Computed values

Ag16Ga8B8SeS31 (P1); r2SCANh; average volume per atom 18.8 A^3/atom
monoclinic Ba2W2N5 (P21/c); r2SCAN; rigidity modulus 30 GPa; elastic modulus (E) 77 GPa
monoclinic AgIn3As2Te2 (C2); r2SCAN+rVV10; heat of formation -0.30 eV/atom
Ti2Ta3Mo4 (I4/mmm); r2SCAN; heat of formation -0.09 eV/atom
Mg17Zn9NiO27 (R3m); r2SCAN (remark: the magnetic order is undecided); maximum local magnetic moment 1.64 μB; magnetisation μ0M 0.05 T; energy advantage of parallel spin alignment over the best alternative arrangement 0.0 meV per magnetic atom
LaBiSe3 (Pnma); r2SCAN+rVV10; mass per unit volume 6.93 g/cm3; decomposition energy ΔEd (compound minus competing phases) 28 meV per atom; cohesive energy per atom 4.35 eV/atom
langasite-type La3Ga5ZrO14(21-31) slab; r2SCAN; surface energy γ 1.24 J/m2
1T-titanium diselenide (P-3m1); r2SCAN+rVV10; mass per unit volume 5.16 g/cm3; decomposition energy ΔEd (compound minus competing phases) -41 meV per atom; cohesive energy per atom 4.73 eV/atom; D(EF) 0.17 per eV per atom [experiment: density 5.26 g/cm³ (hexagonal), cohesive energy 4.49 eV per atom (heats of formation)]
triclinic Pd13Sn2 (P-1); r2SCAN; average volume per atom 15.5 A^3/atom
orthorhombic yttrium scandate (Ibca); PBEsol, at the ground state's structure; predicted Ce³⁺ 5d level position below the host CBM 0.25 eV
TiNb5C6 (C2/m); r2SCAN; magnetic moment per atom 0.00 μB/atom
In31GaO48 (R3); r2SCANh; calculated band gap including spin-orbit coupling 2.69 eV; mass per unit volume 7.29 g/cm3; decomposition energy ΔEd (compound minus competing phases) 26 meV per atom